Computed values

With r²SCAN+rVV10, we obtain for CsTlIn2I8 in R-3, rhombohedral a band centre from the valence band top (filled shells, In 5s) of -5.74 eV, an electrons per atom (filled shells, In 5p) of 1.6, an electrons per atom (filled shells, I 5p) of 5.3 and a band centre from the valence band top (filled shells, I 5p) of -1.29 eV.
Calculations on NpO2(NO3)2·3H2O in P-1, triclinic with r²SCAN+rVV10 yield an energy of formation of -1.21 eV/atom.
Calculations on Eu5(BO3)3Cl in C222_1, orthorhombic with r²SCAN shifted to the HSE06 gap yield a calculated onset above band gap of 0.13 eV, an onset of direct absorption at 10 per μm of 3.08 eV, a direct absorption at 589 nm of 0.00 per μm and an efficiency of an ideal solar cell 0.5 μm thick by direct absorption of 12.5 %.
Calculations on Cu2CdSiSe3S in Cm, monoclinic with r²SCAN shifted to the HSE06 gap yield a calculated onset above band gap of 0.05 eV, an onset of direct absorption at 10 per μm of 2.89 eV, a direct absorption at 589 nm of 3.6 per μm and an efficiency of an ideal solar cell 0.5 μm thick by direct absorption of 27.0 %.
Calculations on SnGe2I6 in C2/m with r²SCAN+rVV10 yield a mean Bader charge (Sn) of 0.95 e, a mean Bader charge (Ge) of 0.75 e and a mean Bader charge (I) of -0.41 e.
With r2SCAN, we obtain for MgCu8Ga3 in P3m1 an absorption of a small sphere in water (400 to 700 nm) of 14 μm²/μm³ and an absorption of a small sphere in water (700 to 1350 nm) of 2.9 μm²/μm³.
Calculations on Ta2Pt9In in P4/mmm, tetragonal with r2SCAN yield a resistivity times mean free path along worst axis of 48.6 ×10⁻¹⁶ Ω m².
With r2SCAN, we obtain for Ba2IrCuGa6 in R-3m a mean Bader basin volume (Ba) of 27.7 Å³, a mean Bader basin volume (Ir) of 25.1 Å³, a mean Bader basin volume (Cu) of 18.8 Å³ and a mean Bader basin volume (Ga) of 20.2 Å³.
With r2SCAN, we obtain for TiTa4Mo in C2/m a calculated band gap of 0.00 eV.
With r2SCAN, we obtain for AgGa8Al2 in P4/mmm, tetragonal a resistivity times mean free path along worst axis of 12.1 ×10⁻¹⁶ Ω m².
Calculations on Sn2AsSe in R-3m with r²SCAN+rVV10 yield an electrons per atom (filled shells, Sn 5s) of 1.7, a band centre from the Fermi level (filled shells, Sn 5s) of -6.31 eV, an electrons per atom (filled shells, Sn 5p) of 1.9, an electrons per atom (filled shells, As 4s) of 1.6, a band centre from the Fermi level (filled shells, As 4s) of -10.86 eV and an electrons per atom (filled shells, As 4p) of 3.7.
Calculations on CsRbAg2I4 in I222 with r²SCAN+rVV10 yield a nearest neighbours (Ag–I) of 2.65 Å, a nearest neighbours (Rb–I) of 3.63 Å and a nearest neighbours (Cs–I) of 3.74 Å.
Calculations on Rb2BiCuBr6 in Fm-3m, cubic with r²SCAN+rVV10 yield a highest NQR line (Br) of 106 MHz.
Calculations on Al2Po3 in Imm2, orthorhombic with r²SCAN+rVV10 yield an electron mass (along a) of 0.072 m_e, an electron mass (along c) of 0.10 m_e and an electron mass (along b) of 0.13 m_e.
Calculations on Nb2MoMn in Pmma, orthorhombic with r2SCAN yield a nearest neighbours (Nb–Mn) of 2.69 Å and a nearest neighbours (Nb–Mo) of 2.73 Å.
Calculations on Y4RuCd in F-43m, cubic with r2SCAN yield a wavelength (dip in reflectance) of 680 nm and a reflectance (dip in reflectance) of 49 %.
Calculations on ZrTaGa in P4/nmm with r2SCAN yield a states at the Fermi level per eV per atom of its element (Zr 4d) of 1.09, a states at the Fermi level per eV per atom of its element (Ta 5d) of 0.85, a states at the Fermi level per eV per atom of its element (Ga 4s) of 0.011 and a states at the Fermi level per eV per atom of its element (Ga 4p) of 0.24.
With r²SCAN+rVV10, we obtain for Cs2(O2)Br in C2/m, monoclinic an electron density of states mass of 19 m_e, an effective density of conduction states at 300 K of 2.1e+21 per cm³, a distance to the next conduction band of its spin of 2.36 eV, a hole mass of 12 m_e, a hole density of states mass of 9.2 m_e and an effective density of valence states at 300 K of 7.1e+20 per cm³.
Calculations on HfCu2 in I4/mmm, tetragonal with r2SCAN yield an electrons per atom (filled shells, Hf 5d) of 3.4, a band centre from the Fermi level (filled shells, Hf 5d) of -2.75 eV, an electrons per atom (filled shells, Cu 3d) of 9.6 and a band centre from the Fermi level (filled shells, Cu 3d) of -3.81 eV.
With r2SCAN, we obtain for CaAuZn in Imm2, orthorhombic an electrons per atom (filled shells, Au 5d) of 9.8, a band centre from the Fermi level (filled shells, Au 5d) of -4.83 eV, an electrons per atom (filled shells, Zn 3d) of 10 and a band centre from the Fermi level (filled shells, Zn 3d) of -7.52 eV.
Calculations on RbFeTe2 in C2/c, monoclinic with r²SCAN+rVV10 yield a sizes of spin moments (with spin-orbit coupling, Fe) of 3.32 μB.
Calculations on NiV3O8 in C2 with r²SCAN+U yield a largest spin moment within a sphere of 1.65 μB.
With r2SCAN, we obtain for ZnIn4 in I4/mmm a states at the Fermi level of 0.39 per eV per atom.
With r2SCAN, we obtain for Sr8InGa2 in Imm2, orthorhombic a magnetisation of 0.027 T and a spin polarisation at Fermi level of 96 %.